Within DFT (r2SCAN), Na3InCl6 (R-3) is found to have a G_VRH of 11.32 GPa, a Hill Young's modulus EH of 29.49 GPa, a second-order elastic constant C11 of 36.36 GPa, a second-order elastic constant C12 of 16.18 GPa and a second-order elastic constant C13 of 19.51 GPa.